Computed values

PBEsol run on alpha-cristobalite silica finished: E − E(P6322) = -34.50 meV atom⁻¹